Computed values

1. amorphous InGaZnO4 generated with a cooling rate of 3 K/ps, In atom (neighbours O at 2.10, 2.12, 2.17, 2.21 and 2.41 Å; nearest metal In at 3.18 Å; 2.02 Å from the defect) at an O vacancy (charge +1; the missing O was bonded to 2 In and 1 Zn; nearest metals Zn at 1.9 Å, In at 2.0 Å, In at 2.0 Å, Ga at 3.3 Å and Zn at 3.6 Å): HSE06 on r2SCAN geometries (remark: not checked against measurements; a learned potential made the glass; this method's Ga and In couplings were 30 to 70% too small in two measured radicals; the isotropic part lacks core polarization; this form is never the stable one in HSE06) isotropic ¹¹⁵In hyperfine coupling 1355 MHz, principal ¹¹⁵In hyperfine value (smallest in size) 1318 MHz, principal ¹¹⁵In hyperfine value (middle in size) 1319 MHz, principal ¹¹⁵In hyperfine value (largest in size) 1428 MHz
2. amorphous In-Ga-Zn oxide (In:Ga:Zn = 2:1:2), In atom (neighbours O at 2.10, 2.10, 2.19, 2.20, 2.23 and 2.31 Å; nearest metal Ga at 3.04 Å; 4.02 Å from the defect) at an O vacancy (charge +1; the missing O was bonded to 2 Ga and 1 Zn; nearest metals Ga at 1.6 Å, Ga at 1.9 Å, Zn at 2.1 Å, Zn at 3.0 Å and In at 3.2 Å): LAK on r2SCAN geometries (remark: not checked against measurements; a learned potential made the glass; the isotropic part lacks core polarization; this form is never the stable one in HSE06) isotropic ¹¹⁵In hyperfine coupling 19.4 MHz, principal ¹¹⁵In hyperfine value (smallest in size) 18.4 MHz, principal ¹¹⁵In hyperfine value (middle in size) 19.2 MHz, principal ¹¹⁵In hyperfine value (largest in size) 20.6 MHz
3. amorphous indium-zinc oxide (5:1 In:Zn), In atom (neighbours O at 2.05, 2.14, 2.20, 2.26 and 2.32 Å; nearest metal In at 3.29 Å; 3.48 Å from the defect) at an O vacancy (charge +1; the missing O was bonded to 3 In; nearest metals In at 2.3 Å, In at 2.4 Å, In at 2.8 Å, In at 3.0 Å and In at 3.2 Å): r2SCAN (remark: not checked against measurements; a learned potential made the glass; it may ionize in a larger cell; this method's Ga and In couplings were 30 to 70% too small in two measured radicals; the isotropic part lacks core polarization; this form is never the stable one in HSE06) isotropic ¹¹⁵In hyperfine coupling 169 MHz, principal ¹¹⁵In hyperfine value (smallest in size) 168 MHz, principal ¹¹⁵In hyperfine value (middle in size) 168 MHz, principal ¹¹⁵In hyperfine value (largest in size) 171 MHz
4. amorphous In-Ga-Zn oxide (In:Ga:Zn = 10:1:1), In atom (neighbours O at 2.09, 2.10, 2.13, 2.26 and 2.27 Å; nearest metal In at 3.23 Å; 2.27 Å from the defect) at an O vacancy (charge +1; the missing O was bonded to 3 In; nearest metals In at 2.0 Å, In at 2.2 Å, In at 2.3 Å, In at 3.1 Å and In at 3.6 Å): HSE06 on r2SCAN geometries (remark: not checked against measurements; a learned potential made the glass; it may ionize in a larger cell; this method's Ga and In couplings were 30 to 70% too small in two measured radicals; the isotropic part lacks core polarization; this form is never the stable one in HSE06) isotropic ¹¹⁵In hyperfine coupling 319 MHz, principal ¹¹⁵In hyperfine value (smallest in size) 304 MHz, principal ¹¹⁵In hyperfine value (middle in size) 305 MHz, principal ¹¹⁵In hyperfine value (largest in size) 347 MHz
5. amorphous mixed oxide of indium, gallium and zinc in the atomic proportions 2:3:1, In atom (neighbours O at 2.12, 2.16, 2.20, 2.27 and 2.45 Å; nearest metal Ga at 3.15 Å; 2.01 Å from the defect) with the most spin in its sphere at an O vacancy (charge +1; the missing O was bonded to 2 In and 2 Ga; nearest metals In at 2.0 Å, In at 2.4 Å, Ga at 2.4 Å, Ga at 2.7 Å and Zn at 3.1 Å): HSE06 on r2SCAN geometries (remark: not checked against measurements; a learned potential made the glass; it may ionize in a larger cell; this method's Ga and In couplings were 30 to 70% too small in two measured radicals; the isotropic part lacks core polarization; this form is never the stable one in HSE06) isotropic ¹¹⁵In hyperfine coupling 3395 MHz, principal ¹¹⁵In hyperfine value (smallest in size) 3323 MHz, principal ¹¹⁵In hyperfine value (middle in size) 3326 MHz, principal ¹¹⁵In hyperfine value (largest in size) 3535 MHz
6. amorphous In-Ga oxide (In:Ga = 1:1), In atom (neighbours O at 2.05, 2.09, 2.12, 2.18 and 2.19 Å; nearest metal Ga at 3.12 Å; 4.66 Å from the defect) at an O vacancy (charge +1; the missing O was bonded to 3 Ga; nearest metals Ga at 1.8 Å, Ga at 2.5 Å, Ga at 2.7 Å, In at 3.0 Å and Ga at 3.3 Å): r2SCAN (remark: not checked against measurements; a learned potential made the glass; it may ionize in a larger cell; this method's Ga and In couplings were 30 to 70% too small in two measured radicals; the isotropic part lacks core polarization; this form is never the stable one in HSE06) isotropic ¹¹⁵In hyperfine coupling 190 MHz, principal ¹¹⁵In hyperfine value (smallest in size) 187 MHz, principal ¹¹⁵In hyperfine value (middle in size) 187 MHz, principal ¹¹⁵In hyperfine value (largest in size) 196 MHz
7. amorphous indium-gallium oxide (1:5 In:Ga), In atom (neighbours O at 2.08, 2.08, 2.17, 2.22 and 2.29 Å; H at 2.38 Å; nearest metal Ga at 3.06 Å; 2.38 Å from the defect) at an O vacancy holding two H (charge +1; as H2; the missing O was bonded to 1 In and 2 Ga; nearest metals Ga at 1.9 Å, Ga at 2.2 Å, In at 2.4 Å, Ga at 3.3 Å and Ga at 3.6 Å): LAK on r2SCAN geometries (remark: not checked against measurements; a learned potential made the glass; the isotropic part lacks core polarization; this form is never the stable one in HSE06) isotropic ¹¹⁵In hyperfine coupling 166 MHz, principal ¹¹⁵In hyperfine value (smallest in size) 151 MHz, principal ¹¹⁵In hyperfine value (middle in size) 154 MHz, principal ¹¹⁵In hyperfine value (largest in size) 193 MHz
8. amorphous indium-zinc oxide (2:1 In:Zn), In atom (neighbours O at 2.06, 2.10, 2.11, 2.12 and 2.17 Å; nearest metal Zn at 3.05 Å; 4.15 Å from the defect) at an O vacancy holding two H (charge +1; as two H on metals; the missing O was bonded to 3 In and 1 Zn; nearest metals In at 2.2 Å, In at 2.2 Å, In at 2.5 Å, Zn at 2.6 Å and In at 3.3 Å): LAK on r2SCAN geometries (remark: a learned potential made the glass; the structure isn't a minimum in HSE06; the isotropic part lacks core polarization; this form is never the stable one in HSE06) isotropic ¹¹⁵In hyperfine coupling -58.4 MHz, principal ¹¹⁵In hyperfine value (smallest in size) -56.3 MHz, principal ¹¹⁵In hyperfine value (middle in size) -59.2 MHz, principal ¹¹⁵In hyperfine value (largest in size) -59.8 MHz
9. amorphous mixed oxide of indium, gallium and zinc in the atomic proportions 3:1:2, In atom (neighbours O at 2.12, 2.17, 2.18, 2.22, 2.29 and 2.56 Å; nearest metal Zn at 3.09 Å; 3.07 Å from the defect) at interstitial H (charge 0; as H on metal; nearest metals In at 2.4 Å, Zn at 2.7 Å, Zn at 2.8 Å, Zn at 3.0 Å and In at 3.1 Å): r2SCAN (remark: a learned potential made the glass; the structure isn't a minimum in HSE06; this method's Ga and In couplings were 30 to 70% too small in two measured radicals; the isotropic part lacks core polarization; this form is never the stable one in HSE06) isotropic ¹¹⁵In hyperfine coupling -28.0 MHz, principal ¹¹⁵In hyperfine value (smallest in size) -27.2 MHz, principal ¹¹⁵In hyperfine value (middle in size) -28.0 MHz, principal ¹¹⁵In hyperfine value (largest in size) -28.7 MHz
10. amorphous mixed oxide of indium, gallium and zinc in the atomic proportions 1:2:1, In atom (neighbours O at 2.05, 2.24, 2.26, 2.29 and 2.57 Å; nearest metal Ga at 2.90 Å; 1.96 Å from the defect) with the most spin in its sphere at an O vacancy (charge +1; the missing O was bonded to 3 In; nearest metals In at 2.0 Å, In at 2.2 Å, In at 2.8 Å, Ga at 3.3 Å and Ga at 3.9 Å): r2SCAN (remark: not checked against measurements; a learned potential made the glass; this method's Ga and In couplings were 30 to 70% too small in two measured radicals; the isotropic part lacks core polarization; this form is never the stable one in HSE06) isotropic ¹¹⁵In hyperfine coupling 2895 MHz, principal ¹¹⁵In hyperfine value (smallest in size) 2831 MHz, principal ¹¹⁵In hyperfine value (middle in size) 2837 MHz, principal ¹¹⁵In hyperfine value (largest in size) 3018 MHz
11. amorphous mixed oxide of indium, gallium and zinc in the atomic proportions 3:2:1, In atom (neighbours O at 2.15, 2.19, 2.21 and 2.24 Å; nearest metal Ga at 3.12 Å; 2.0 Å from the defect) with the most spin in its sphere at an O vacancy holding one H (charge 0; as H on metal; the missing O was bonded to 1 In, 1 Ga and 1 Zn; nearest metals Ga at 1.9 Å, In at 2.0 Å, Zn at 2.3 Å, In at 2.8 Å and Ga at 3.0 Å): LAK on r2SCAN geometries (remark: not checked against measurements; a learned potential made the glass; it may ionize in a larger cell; the isotropic part lacks core polarization; this form is never the stable one in HSE06) isotropic ¹¹⁵In hyperfine coupling 4745 MHz, principal ¹¹⁵In hyperfine value (smallest in size) 4663 MHz, principal ¹¹⁵In hyperfine value (middle in size) 4665 MHz, principal ¹¹⁵In hyperfine value (largest in size) 4908 MHz
12. amorphous In-Ga-Zn oxide (In:Ga:Zn = 5:1:6), In atom (neighbours O at 2.10, 2.13, 2.15 and 2.17 Å; nearest metal Zn at 3.01 Å; 2.05 Å from the defect) with the most spin in its sphere at an O vacancy (charge +1; the missing O was bonded to 1 In and 3 Zn; nearest metals Zn at 1.8 Å, In at 2.0 Å, Zn at 2.5 Å, Zn at 2.8 Å and Zn at 3.7 Å): LAK on r2SCAN geometries (remark: not checked against measurements; a learned potential made the glass; it may ionize in a larger cell; the isotropic part lacks core polarization; this form is never the stable one in HSE06) isotropic ¹¹⁵In hyperfine coupling 2798 MHz, principal ¹¹⁵In hyperfine value (smallest in size) 2715 MHz, principal ¹¹⁵In hyperfine value (middle in size) 2723 MHz, principal ¹¹⁵In hyperfine value (largest in size) 2955 MHz
13. amorphous indium-zinc oxide (1:3 In:Zn), In atom (neighbours O at 2.06, 2.08, 2.10, 2.19 and 2.27 Å; nearest metal Zn at 3.07 Å; 4.53 Å from the defect) at interstitial H (charge 0; as H on metal; nearest metals Zn at 1.7 Å, Zn at 2.1 Å, Zn at 2.8 Å, Zn at 3.0 Å and Zn at 3.1 Å): LAK on r2SCAN geometries (remark: a learned potential made the glass; the structure isn't a minimum in HSE06; the isotropic part lacks core polarization; this form is never the stable one in HSE06) isotropic ¹¹⁵In hyperfine coupling -27.7 MHz, principal ¹¹⁵In hyperfine value (smallest in size) -26.2 MHz, principal ¹¹⁵In hyperfine value (middle in size) -28.4 MHz, principal ¹¹⁵In hyperfine value (largest in size) -28.5 MHz
14. amorphous indium-zinc oxide (1:5 In:Zn), In atom (neighbours O at 2.09, 2.10, 2.14, 2.20 and 2.57 Å; nearest metal Zn at 2.95 Å; 2.24 Å from the defect) at an O vacancy (charge +1; the missing O was bonded to 3 In; nearest metals In at 2.0 Å, In at 2.0 Å, In at 2.2 Å, Zn at 3.2 Å and Zn at 3.2 Å): LAK on r2SCAN geometries (remark: not checked against measurements; a learned potential made the glass; it may ionize in a larger cell; the isotropic part lacks core polarization; this form is never the stable one in HSE06) isotropic ¹¹⁵In hyperfine coupling 372 MHz, principal ¹¹⁵In hyperfine value (smallest in size) 338 MHz, principal ¹¹⁵In hyperfine value (middle in size) 345 MHz, principal ¹¹⁵In hyperfine value (largest in size) 434 MHz
15. amorphous mixed oxide of indium, gallium and zinc in the atomic proportions 2:1:3, In atom (neighbours O at 2.11, 2.13, 2.16 and 2.18 Å; nearest metal Zn at 3.03 Å; 5.76 Å from the defect) at an O vacancy (charge +1; the missing O was bonded to 2 In, 1 Ga and 1 Zn; nearest metals In at 2.4 Å, In at 2.4 Å, Zn at 2.5 Å, Ga at 2.7 Å and Ga at 3.2 Å): LAK on r2SCAN geometries (remark: not checked against measurements; a learned potential made the glass; it may ionize in a larger cell; the isotropic part lacks core polarization; this form is never the stable one in HSE06) isotropic ¹¹⁵In hyperfine coupling 1593 MHz, principal ¹¹⁵In hyperfine value (smallest in size) 1536 MHz, principal ¹¹⁵In hyperfine value (middle in size) 1539 MHz, principal ¹¹⁵In hyperfine value (largest in size) 1703 MHz
16. amorphous mixed oxide of indium, gallium and zinc in the atomic proportions 4:1:1, In atom (neighbours O at 2.01, 2.12, 2.16, 2.16 and 2.21 Å; nearest metal In at 3.08 Å; 3.91 Å from the defect) at an O vacancy (charge +1; the missing O was bonded to 3 In and 1 Zn; nearest metals In at 2.2 Å, In at 2.3 Å, Zn at 2.6 Å, In at 2.6 Å and Ga at 3.3 Å): r2SCAN (remark: not checked against measurements; a learned potential made the glass; it may ionize in a larger cell; this method's Ga and In couplings were 30 to 70% too small in two measured radicals; the isotropic part lacks core polarization; this form is never the stable one in HSE06) isotropic ¹¹⁵In hyperfine coupling 203 MHz, principal ¹¹⁵In hyperfine value (smallest in size) 201 MHz, principal ¹¹⁵In hyperfine value (middle in size) 202 MHz, principal ¹¹⁵In hyperfine value (largest in size) 207 MHz